First-principles data

K3SrF7 (Cm)
functional: r2SCAN
magnetic moment per atom: 0.00 μB/atom

tetragonal CeC2
functional: r2SCAN
magnetic moment per atom: 0.00 μB/atom

Na3Ba2NpS6 (C2/m)
functional: r2SCAN+rVV10
magnetic moment per atom: 0.00 μB/atom

Ti-Ni compound Ti2Ni (I4/mcm)
functional: r2SCAN
magnetic moment per atom: 0.00 μB/atom

Sc2CoNi3 (P63/mmc)
functional: r2SCAN
magnetic moment per atom: 0.00 μB/atom

CuTi(PO4)2 (P1)
functional: r2SCAN
magnetic moment per atom: 0.08 μB/atom

Sr2AgPuO6 (C2/m)
functional: r2SCAN+U
magnetic moment per atom: 0.00 μB/atom

hafnium chromium silicide (Hf2CrSi2) (P4/mbm)
functional: r2SCAN
magnetic moment per atom: 0.00 μB/atom

potassium cerium copper fluoride (K2CeCuF8) (P-1)
functional: r2SCAN
magnetic moment per atom: 0.08 μB/atom

titanium iron boride (Ti3Fe20B6) (Fm-3m)
functional: r2SCAN
magnetic moment per atom: 1.50 μB/atom

francium palladium chloride (Fr2PdCl5) (P4/mmm)
functional: r2SCAN+rVV10
magnetic moment per atom: 0.00 μB/atom

LiNpAsO (P4/nmm)
functional: r2SCAN
magnetic moment per atom: 0.75 μB/atom

Mn-Co compound MnCo2 (Cmmm)
functional: r2SCAN
magnetic moment per atom: 2.30 μB/atom

SrFe(SeO4)2 (P-1)
functional: r2SCAN+U
magnetic moment per atom: 0.33 μB/atom

chromium palladium phosphide (Cr3PdP4) (Pm)
functional: r2SCAN
magnetic moment per atom: 0.37 μB/atom

CuNiMnO4 (Imma)
functional: r2SCAN+U
magnetic moment per atom: 0.00 μB/atom

thallium strontium manganese chloride (TlSrMnCl6) (P-3)
functional: r2SCAN+U+rVV10
magnetic moment per atom: 0.00 μB/atom

lead manganese chloride (PbMnCl4) (I4_1/amd)
functional: r2SCAN+U+rVV10
magnetic moment per atom: 0.00 μB/atom

protactinium sulfide (Pa2S3) (Pnma)
functional: r2SCAN
magnetic moment per atom: 0.00 μB/atom

BiFe2Cl8 (C2/m)
functional: r2SCAN+U+rVV10
magnetic moment per atom: 0.00 μB/atom

calcium silver copper fluoride (CaAgCuF6) (P-1)
functional: r2SCAN+U
magnetic moment per atom: 0.00 μB/atom

Rb4LiNp3S8 (R-3m)
functional: r2SCAN+rVV10
magnetic moment per atom: 0.62 μB/atom

V-Ni-Pd compound VNiPd (Imm2)
functional: r2SCAN
magnetic moment per atom: 0.00 μB/atom

Co3Ni2Rh (Fddd)
functional: r2SCAN
magnetic moment per atom: 1.34 μB/atom

scandium sulfide (Sc3S) (Cmcm)
functional: r2SCAN
magnetic moment per atom: 0.00 μB/atom

CeY2PuO8 (Pmmm)
functional: r2SCAN+U
magnetic moment per atom: 0.00 μB/atom

francium rubidium platinum oxide (FrRb2PtO4) (Immm)
functional: r2SCAN
magnetic moment per atom: 0.00 μB/atom

CaYCo (C2/m)
functional: r2SCAN
magnetic moment per atom: 0.00 μB/atom

manganese zirconium nitride (MnZr5N6) (C2/m)
functional: r2SCAN
magnetic moment per atom: 0.00 μB/atom

Ca6La2Mn7CrO24 (P-1)
functional: r2SCAN+U
magnetic moment per atom: 0.47 μB/atom

Co-Ni compound Co7Ni3 (Amm2)
functional: r2SCAN
magnetic moment per atom: 1.51 μB/atom

cesium americium chloride (Cs3Am2Cl8) (P-1)
functional: r2SCAN+rVV10
magnetic moment per atom: 1.00 μB/atom